Computed values

Task: estimate the HSE result for a silver-for-silicon substitution (Ag_Si) in α-quartz silica (charge 0, spin 1/2, about C2 symmetry, nucleus: Ag with 4 O at 1.89 to 2.05 Å, part of the defect, 2.05 Å from the atom with the most spin) (remark: HSE06, which gave the structure, may spread the hole too far).
Answer: net spin on the atom (in its Voronoi cell) 0.100 electrons, net s spin on the atom (in its PAW sphere) -0.024 electrons, net p spin on the atom (in its PAW sphere) 0.010 electrons, net d spin on the atom (in its PAW sphere) 0.116 electrons and net f spin on the atom (in its PAW sphere) 0.002 electrons

Q: What does CCSD(T)//PBE0-D3(BJ) give for the gas-phase reaction CoCp(CO)2 + HF → CoF(CO)2 + CpH (remark: not checked against measurements; a ground state's spin is unsure; a large T1 diagnostic)?
A: The reaction enthalpy at 298 K is 183.5 kJ/mol.

Task: estimate the ωB97M-V/C-PCM//B3LYP-D4 result for the aqueous oxidation of the Si-Si bond of Si(OH)3-SiH3 (a cluster model of silicon) by HOCl (3 further explicit waters, etchant at 1 mol/L, one-step oxidation) (remark: this method missed its lab check).
Answer: Gibbs energy barrier at 25 °C (largest rise from the reactants or any minimum reached first) 78.6 kJ/mol and log10 of the Eyring rate per bond in s⁻¹ (25 °C, 1 mol/L of etchant) -1.0

Task: estimate the ωB97M-V//ωB97X-D3(BJ) result for gaseous MoCl2(CO)⁺ (quartet, cation of: carbonyldichloromolybdenum) (remark: the doublet is spin-contaminated, so the true gap may differ much).
Answer: electronic energy of the doublet relative to the quartet 0.35 eV

Task: estimate the harmonic transition-state theory on r²SCAN+rVV10//rev-vdW-DF2 result for the reaction Cu(CH₃C(CH₂)CH₃)* → Cu* + CH₃C(CH₂)CH₃* on Al-terminated θ-CuAl₂(001) (remark: the same calculation in rev-vdW-DF2 missed its lab check on barriers; the surface itself rearranges; the saddle has no imaginary mode on a rigid slab; the saddle is mainly another motion than the bond's breaking).
Answer: log10 of the backward rate constant in s⁻¹ (300 °C, per site at unit coverages) 3.4

Q: What does rev-vdW-DF2 give for the reaction CH₂CC* + O* → CHCC* + OH* on the Mo(110) surface?
A: The C-H distance in the transition state (breaking bond) is 1.58 Å, the H-O distance in the transition state (forming bond) is 1.18 Å, the magnitude of the transition state's imaginary frequency (rigid slab) is 1306 cm-1, the net Bader charge on the adsorbate in the transition state is -2.14 e and the zero-point correction to the forward barrier is -0.12 eV.

Task: estimate the r²SCAN+rVV10 result for one Kr atom in amorphous-phase HfSiO₄ (at one cell's bottleneck, in a ring of 4 Hf, 2 Si and 6 O atoms, centred 2.04 Å from the nearest atom of the undisturbed glass, closest contact Kr to O 2.67 Å, at the transition state) (remark: a learned potential made the glass; the top is approximate, as no saddle converged).
Answer: harmonic wavenumber of the guest with the glass held still (highest mode) 210 cm-1 and harmonic wavenumber of the guest with the glass held still (2nd highest mode) 120 cm-1

Q: What does ωB97M-V//ωB97X-D3(BJ) give for gaseous Ni(CO)3(PH3) (name: tricarbonyl(phosphine)nickel)?
A: The C 2p share of the extra electron's orbital in the fragmented anion is 60 %, the O 2p share of the extra electron's orbital in the fragmented anion is 23 %, the share of the extra electron's orbital in the fragmented anion that lies outside the free atoms' occupied shells is 12 % and the root-mean-square radius of the extra electron's orbital in the fragmented anion is 2.4 Å.

Task: estimate the LAK on r²SCAN geometries result for an O atom (neighbours Ga at 1.87 Å (which has 3 O), Ga at 1.88 Å (4 O), In at 2.16 Å (5 O); 2.95 Å from the defect) at an O vacancy holding one H (charge 0; as H on metal; the missing O was bonded to 3 Ga; nearest metals Ga at 1.9 Å, Ga at 1.9 Å, Ga at 2.5 Å, Ga at 3.3 Å and Ga at 3.3 Å) in amorphous indium gallium zinc oxide with an atomic ratio of In:Ga:Zn = 1:3:2 (remark: a learned potential made the glass; this form is never the stable one in HSE06).
Answer: net s spin on the atom (in its PAW sphere) 0.009 electrons and net p spin on the atom (in its PAW sphere) 0.085 electrons

Task: estimate the PBE0-D3(BJ)//ωB97X-D3(BJ) result for the gas-phase dissociative ionization e⁻ + GaCl2(OH) → GaCl2 + OH⁺ + 2 e⁻ (remark: not checked against measurements).
Answer: thermochemical threshold energy at 0 K 17.01 eV

Q: What does scalar-relativistic r²SCAN give for a pair of neutral O atoms in vacuum (lowest electronic state found, head-on collision, by centre-of-mass energy) (remark: not checked against measurements)?
A: The distance of closest approach (at 3000 eV) is 0.1376 Å.

Task: estimate the HSE06 on r²SCAN geometries result for an O atom (bonded to 1 In, 1 Ga and 1 Zn at 1.81 to 2.09 Å) in low-density non-crystalline InGaZnO₄ (mass density 4.75 g/cm³) (defect-free, quenched sample 2) (remark: such values missed their lab check; a learned potential made the glass).
Answer: quadrupole coupling C_Q of ¹⁷O 5.73 MHz

Task: estimate the rev-vdW-DF2 result for NH₂ on clean Ta(110) (coverage 0.81 per nm², intact) (remark: the same calculation in r2SCAN+rVV10 missed its lab check).
Answer: adsorption energy (negative if bound) -3.97 eV

Q: What does scalar-relativistic MP2 give for the Zn–Y pair (neutral atoms, isolated) (lowest electronic state found, relative to the separate atoms) (remark: not checked against measurements)?
A: The interaction energy (1.5 Å apart) is 17.37 eV, the interaction energy (1.6 Å apart) is 12.24 eV, the interaction energy (2 Å apart) is 3.180 eV, the interaction energy (2.2 Å apart) is 1.613 eV, the interaction energy (2.6 Å apart) is 0.274 eV and the interaction energy (2.8 Å apart) is -0.016 eV.

Q: What does non-spin-polarized r²SCAN+rVV10//rev-vdW-DF2 give for splitting of CHCHO* into co-products HCO* and CH* on the (111) face of rhodium (remark: the same calculation in rev-vdW-DF2 missed its lab check; these minima needn't be the lowest)?
A: The forward barrier from the local minimum just before the transition state is 0.538 eV and the reverse barrier from the local minimum just after the transition state is 0.875 eV.

Task: estimate the r²SCAN result for the vacancy–vacancy complex (Va_Ga–Va_O) in β-gallium oxide (in its lowest form at each charge) (remark: not checked against measurements).
Answer: relaxation volume (charge -1, Fermi level at the valence band top) -1.4 Å³, relaxation volume (charge -1, Fermi level at the conduction band bottom) -8.6 Å³, slope of the formation energy with tensile biaxial strain in the (001) plane (charge -1, Fermi level at the valence band top) 142 meV/% and slope of the formation energy with tensile strain under uniaxial stress along [100] (charge -1, Fermi level at the valence band top) -37 meV/%

Task: estimate the r²SCAN+rVV10//rev-vdW-DF2 result for the reaction Al(CH3CH(CH2)CH3)(Cp)* → Al(Cp)* + CH3CH(CH2)CH3* on Al/Rh-terminated RhAl(110) (remark: this method puts whole depositions too far uphill).
Answer: reaction energy (each species adsorbed separately) 0.21 eV

Task: estimate the r²SCAN-D4/SMD//B3LYP-D4 with no outer waters result for the aqueous conversion of [WO3(H2SiO4)]²⁻ (distorted trigonal bipyramidal, singlet, ligand bound by 2 O, protonated at O ×2) to [WO2(H3SiO4)(OH)3]²⁻ (octahedral, singlet, ligand bound by 1 O, protonated at O ×3) (balanced by liquid water; ligand, in any protonation state: silicate) (remark: not checked against measurements).
Answer: standard Gibbs energy change at 25 °C 2.5 kJ/mol

Q: What does r²SCAN+rVV10 give for Mo(CO)6 adsorbed on a full inhibitor layer of 1-hexyne (bound by BuCCH → C6H9* + ½ H2; 5.4 per nm²), less one molecule per cell, on bare W(110) (1.48 nm² cell) (remark: its electronic state is in doubt)?
A: The shortest distance from the molecule's C to an inhibitor's H is 2.57 Å, the height of the precursor's Mo above the undisturbed layer's top heavy atom is 2.0 Å and the net Bader charge of the adsorbed molecule is -0.03 e.

Task: estimate the optB88-vdW//rev-vdW-DF2 result for the bond scission of adsorbed CHCHCH that gives C₂H₂* and CH* on the Si-terminated (101̄2) surface of TaSi₂ (remark: not checked against measurements).
Answer: reaction energy (each species adsorbed separately) 0.21 eV

Q: What does LAK on r²SCAN geometries give for an O atom (bonded to 3 In and 1 Ga; 2.54 Å from the defect) at an O vacancy holding two H (charge 0; as two H on metals; the missing O was bonded to 4 In; nearest metals In at 1.9 Å, In at 2.2 Å, In at 2.4 Å, In at 2.4 Å and Ga at 3.4 Å) in amorphous In-Ga-Zn oxide (In:Ga:Zn = 3:1:2) (remark: such values missed their lab check; a learned potential made the glass)?
A: The quadrupole coupling C_Q of ¹⁷O is -2.43 MHz.

Task: estimate the r²SCAN-D4//ωB97X-D3(BJ) result for the gas-phase dissociation MgEtCl → MgCl + C2H5 (remark: not checked against measurements).
Answer: bond dissociation energy at 0 K 2.10 eV

Q: What does CCSD(T)//ωB97X-D3(BJ) give for the reaction SO₃(g) + e⁻ → SO₂⁺(g) + O(g) + 2e⁻ (remark: not checked against measurements)?
A: The thermochemical threshold energy at 0 K is 15.73 eV.

Q: What does PBEsol ΔSCF on HSE06 geometries give for an O atom (bonded to 1 Zr at 1.89 Å and 1 Hf at 1.94 Å with an angle of 124°; 5.1 Å from the defect's centre; 0.1 Å into the orthorhombic Hf0.5Zr0.5O2 from the interface) at an O vacancy (charge 0; 0.7 Å into the amorphous SiO2 from the interface) in a stack of o-Hf₀.₅Zr₀.₅O₂(100)/a-SiO₂ heterostructure (remark: atoms' shifts narrowly missed their lab check; one small model of the interface; the alloy is an ordered stand-in; atoms move off their sites)?
A: The final-state (screening) part of the O 1s shift (relative to the same atom without the defect) is -0.55 eV.